First-principles data

* ferroelectric LiNbO3 (R3c), interstitial Ar: HSE06 minimum Ar–Li interatomic distance in charge state +3 2.17 angstrom